Simulation summary

Task: estimate the HLE17 result for Fe substituting for Si (site 2 of 2) in SiO2 (Ibam) (1 in 12).
Answer: net spin moment of the cell 3.99 μB and largest spin moment on one atom 3.484 μB

Q: What does PBEsol+SOC give for Zn substituting for Ag in Ba3UAgS6 (R-3c) (1 in 4) (remark: doubtful: the moment doesn't fit the electron count, so bands are partly filled on this k-mesh)?
A: The net spin moment of the cell is 3.864 μB, the largest spin moment on one atom is 1.100 μB and the largest orbital moment on one atom, in size is 1.561 μB.

Q: What does PBEsol give for neutral interstitial H in CaFeTeO6 (P312) (27-atom cell)?
A: The net spin moment of the cell is 5 μB and the largest spin moment on one atom is 1.517 μB.

Task: estimate the r2SCAN+D3(BJ) result for a substitutional Cu impurity at the Mg site in MgSc2SnO6 (R3) (1 in 4).
Answer: net spin moment of the cell 1 μB and largest spin moment on one atom 0.685 μB

Q: What does r²SCAN give for a substitutional N impurity at the O site (4-fold site) in orthorhombic GdNiO3 (1 in 24) (remark: doubtful)?
A: The net spin moment of the cell is 63 μB.

Task: estimate the r2SCAN+rVV10 result for a substitutional Se impurity at the Cl site (2-fold site) in tetragonal CsSrCl3 (1 in 18).
Answer: net spin moment of the cell 1 μB and largest spin moment on one atom 0.738 μB

Task: estimate the PBEsol result for a substitutional N impurity at the O site (next to 1 Al and 1 Si) in Ca3Al3Si2SbO14 (P321) (1 in 42) (remark: doubtful: the cell isn't fully relaxed).
Answer: net spin moment of the cell 1 μB and largest spin moment on one atom 0.542 μB

Task: estimate the PBEsol result for Rh substituting for Sn in rutile SnO2 (P42/mnm) (1 in 16).
Answer: net spin moment of the cell 1 μB and largest spin moment on one atom 0.524 μB

Task: estimate the LDA result for a neutral O monovacancy (next to 1 Mo) in MoIn2SbO8 (Cmmm) (24-atom cell) (remark: not the ground state).
Answer: net spin moment of the cell 0.000 μB and largest spin moment on one atom 0.000 μB

Task: estimate the r2SCAN+D3(BJ) result for a substitutional N impurity at the O site in RaB2SnO6 (R-3) (1 in 18).
Answer: net spin moment of the cell 1 μB and largest spin moment on one atom 0.509 μB

Task: estimate the MS-B86bl result for a substitutional Ti impurity at the Ni site in trirutile NiTa2O6 (1 in 4).
Answer: net spin moment of the cell 6 μB and largest spin moment on one atom 1.524 μB

Q: What does PBEsol give for a neutral N vacancy (site 2 of 3) in InAl2N3 (Cc) (36-atom cell)?
A: The net spin moment of the cell is 0.926 μB and the largest spin moment on one atom is 0.036 μB.

Q: What does r2SCAN+D3(BJ) give for neutral interstitial F in CdHgZnS3 (P3m1) (24-atom cell) (remark: doubtful)?
A: The net spin moment of the cell is 0.468 μB and the largest spin moment on one atom is 0.041 μB.

Task: estimate the N12 result for a substitutional Se impurity at the N site in AgH4WNS4 (I-4) (1 in 4).
Answer: net spin moment of the cell 0.999 μB and largest spin moment on one atom 0.386 μB

Task: estimate the HSE06 result for a substitutional Ag impurity at the Mn site in Li2MnSnSe4 (I-4) (1 in 4) (remark: doubtful: the k-mesh, or the interpolation on it, may be too coarse).
Answer: net spin moment of the cell 4 μB

Q: What does mBJ give for neutral interstitial H in Ti2Fe3Sb2 (R3m) (28-atom cell) (remark: doubtful: the run may have ended in a false, metastable or unconverged electronic or spin state)?
A: The net spin moment of the cell is 12.96 μB and the largest spin moment on one atom is 2.201 μB.